compound  space group  theory  result  measured
CsCl-type IRb  Pm3̄m  r²SCAN+rVV10  theoretical density 4.23 g/cm^3; formation energy with respect to competing phases -281 meV/atom; atomisation energy per atom 2.85 eV per atom  IRb (Fm-3m): cohesive energy = 123.6 kcal/mol (experimental atomization energy per formula unit); IRb (cubic, Fm-3m): density = 3.551 g/cm³ (single crystal, 300 K)
Br₄O₃S₂  P1̄  r²SCAN+D4  theoretical density 3.02 g/cm^3; formation energy with respect to competing phases 35 meV/atom  -
SrNiF₆ (strontium nickel fluoride)  R3̄m  r2SCAN meta-GGA  theoretical density 4.48 g/cm^3; formation energy with respect to competing phases -137 meV/atom; atomisation energy per atom 4.21 eV per atom  -
intermetallic GdYb₂Mg₂  I4/mmm  GGA-PBE  theoretical density 6.08 g/cm^3; formation energy with respect to competing phases 15 meV/atom; atomisation energy per atom 2.08 eV per atom; Fermi-level density of states 1.28 per eV per atom  -
BaGdScO₄ (barium gadolinium scandium oxide)  Cmcm  r2SCAN meta-GGA  theoretical density 6.48 g/cm^3; formation energy with respect to competing phases -19 meV/atom; atomisation energy per atom 6.63 eV per atom  -
CoIr₂S₄ (cobalt iridium sulfide)  Fd3̄m  r2SCAN meta-GGA  theoretical density 7.86 g/cm^3; formation energy with respect to competing phases -5 meV/atom; atomisation energy per atom 4.91 eV per atom  -
CaCdCr₄Te₈ (calcium cadmium chromium telluride)  F4̄3m  r2SCAN meta-GGA  theoretical density 5.52 g/cm^3; formation energy with respect to competing phases 78 meV/atom; atomisation energy per atom 3.13 eV per atom  -
TaMnSi (tantalum manganese silicide)  Pnma  GGA-PBE  theoretical density 10.46 g/cm^3; formation energy with respect to competing phases -73 meV/atom; atomisation energy per atom 6.11 eV per atom; Fermi-level density of states 0.36 per eV per atom  -
BaRh₆Sb₄ (barium rhodium antimonide)  I4mm  r2SCAN meta-GGA  theoretical density 9.16 g/cm^3; atomisation energy per atom 4.46 eV per atom; Fermi-level density of states 0.81 per eV per atom  -
KAlSi (potassium aluminum silicide)  P4/nmm  r2SCAN meta-GGA  theoretical density 2.10 g/cm^3; formation energy with respect to competing phases -60 meV/atom; atomisation energy per atom 3.19 eV per atom; Fermi-level density of states 0.15 per eV per atom  -
TlCaAgTe₂ (thallium calcium silver telluride)  I4̄m2  r²SCAN+rVV10  theoretical density 6.21 g/cm^3; formation energy with respect to competing phases 179 meV/atom; atomisation energy per atom 3.29 eV per atom  -
Ti8O  P-3m1  GGA-PBE  theoretical density 4.68 g/cm^3; formation energy with respect to competing phases 63 meV/atom; atomisation energy per atom 5.62 eV per atom; Fermi-level density of states 0.87 per eV per atom  -
Li₆Ca₃Mg₂O₈ (lithium calcium magnesium oxide)  R3m  r2SCAN meta-GGA  theoretical density 2.94 g/cm^3; atomisation energy per atom 4.73 eV per atom  -
BaCu2Te2  Pnma  r²SCAN+rVV10  theoretical density 6.81 g/cm^3; formation energy with respect to competing phases 16 meV/atom; atomisation energy per atom 3.97 eV per atom  -
KNiF₂ (potassium nickel fluoride)  P4/mmm  r²SCAN+U  theoretical density 3.81 g/cm^3; formation energy with respect to competing phases 360 meV/atom  -
Cu5Ga3O8  R-3m  r2SCAN meta-GGA  theoretical density 6.24 g/cm^3; formation energy with respect to competing phases 23 meV/atom; atomisation energy per atom 4.44 eV per atom; Fermi-level density of states 0.14 per eV per atom  -